First-principles data

wurtzite GaN (P63mc), (N_i–N_i) defect complex, charge +1, C1 symmetry, atom: the other of the defect's two N, with 2 N and 1 Ga as neighbours
functional: r²SCAN
on-site force constant along the stiffest axis (all other atoms fixed): 55.8 eV/Å²
self-force constant along the middle principal axis with the rest of the lattice frozen: 42.5 eV/Å²
on-site force constant along the softest direction (all other atoms fixed): 6.06 eV/Å²

amorphous SiO2 with 1.4 free OH per nm², ligand transfer O* + COCl2 → O-COCl* + Cl*, which hands Cl to a top Si atom (originally bonded to 4 O), 1.45 nm² cell
functional: HSE06-D3(BJ)//r2SCAN+rVV10
remark: not checked against measurements; one patch of a glass that a learned potential made; the site is in a strained three-membered ring; the surface is metastable, as it has a lower form
E(TS) − E(adsorbed state): 1.67 eV
relative energy of the transition state, with the separated reactants as zero: 1.09 eV
activation barrier in the reverse direction: 2.65 eV
overall activation energy, taken as the largest climb from any state to a later one: 1.67 eV

monoclinic ZrO2, (F_O–Sr_Zr) defect complex, charge 0, spin 1/2, on the O site with 3 Zr at a mean 2.09 Å, about C1 symmetry, nucleus: Zr with 7 O at 2.05 to 2.25 Å, 3.12 Å from the atom with the most spin
functional: PBEsol on HSE06 geometries
remark: this charge is never the stable one; the isotropic part is numerically unsure by about 3 MHz; the isotropic part lacks core polarization
isotropic hyperfine parameter a for zirconium-91: 4.02 MHz

amorphous In-Zn oxide (In:Zn = 1:2), O atom (bonded to 4 Zn; 3.41 Å from the defect) at interstitial H (charge -1; as H on metal; nearest metals Zn at 1.6 Å, Zn at 1.9 Å, In at 2.2 Å, Zn at 3.0 Å and In at 3.4 Å)
functional: r²SCAN
remark: not checked against measurements; a learned potential made the glass; usually not the lowest form at this charge; without the cell's charged background, about 0.2 eV higher per unit of positive charge; with the core hole its sign may differ
initial-state oxygen 1s core-electron binding energy minus its mean value in the film without defects: 0.12 eV
change in the atom's initial-state O 1s binding energy on introducing the defect: 0.11 eV

TiAlN2 (I41/amd), S at a vacancy trap on the N sublattice
functional: RPBE on rescaled r2SCAN geometries
remark: not checked against measurements; the small cell strains the interstitial, raising its energy
log10 of the vacancy concentration per host atom required to trap 50% of the S at 100 °C: -76.5
log10 of the vacancy concentration per host atom required to trap 50% of the S at 400 °C: -42.3
log10 of the vacancy concentration per host atom required to trap 50% of the S at 800 °C: -26.5

IrSi (Pnma), I_i migration, at rest I takes a site of Si and pushes that atom out
functional: r²SCAN
remark: not checked against measurements; the lowest interstitial has a host atom off its site, which may take a high barrier to reach; the small cell strains the interstitial, raising its energy; the small cell strains the saddle, raising its energy; a lower path may have been missed; reaching this path from the most stable site may cost more
3D migration energy barrier E_m without zero-point correction: 3.20 eV
activation barrier for 3D migration including zero-point vibrational energy: 3.18 eV

aqueous-phase hydrolysis of the Si-Ge linkage by H3O⁺ in the SiH(OH)2-GeH3 cluster representing SiGe, 3 further explicit waters, etchant at 1 mol/L, an alternative to the lowest path found, associative path
functional: ωB97M-V/C-PCM//B3LYP-D4
remark: this method missed its lab check; a structure keeps a stray imaginary mode; probably too high, as the hydronium must stay beside the bond; ωB97M-V's barriers for Ge and SiGe are far above those from measured etch rates
Gibbs free energy barrier at 25 °C (largest rise from the reactants or any preceding minimum): 148.2 kJ mol⁻¹

amorphous In-Ga-Zn oxide (In:Ga:Zn = 1:1:2), H atom (neighbours Ga at 1.65 Å (which has 3 O), Zn at 1.87 Å (3 O); nearest O at 2.81 and 2.92 Å) at an O vacancy holding one H (charge +1; as H on metal; the missing O was bonded to 1 Ga and 2 Zn; nearest metals Ga at 1.9 Å, Zn at 1.9 Å, Zn at 2.5 Å, Ga at 3.3 Å and Zn at 3.4 Å)
functional: LAK on r2SCAN geometries
remark: such values missed their lab check, which had only other elements; a learned potential made the glass
²H NMR quadrupolar coupling parameter C_Q: 0.067 MHz
EFG tensor asymmetry: 0.22